Computed values

According to transition-state theory on r2SCAN+rVV10, a single cobalt adatom at the B-type step edge, with its triangular microfacet, on magnesium (0001) (remark: this method missed its lab check on barriers; the search for paths was incomplete; the adatom is metastable, as it's lower once it enters or rearranges the surface; a saddle lies slightly off the traced path) has a hop frequency per pathway along the bottom of the step at 25 °C of 7.5e+07 s⁻¹, a hop frequency per pathway along the bottom of the step at 100 °C of 5.7e+08 s⁻¹, a hop frequency per pathway along the bottom of the step at 250 °C of 5.7e+09 s⁻¹ and a hop frequency per pathway along the bottom of the step at 400 °C of 2e+10 s⁻¹.
According to transition-state theory on r2SCAN+rVV10 with PBEsol's prefactor, a single nickel adatom at the B-type step edge, with its triangular microfacet, on hafnium (0001) (remark: this method missed its lab check on barriers; the slab's magnetism may be an artefact; only a scale, as the barrier is under 3 kT) has a hop frequency per pathway along the bottom of the step at 400 °C of 1.1e+11 s⁻¹.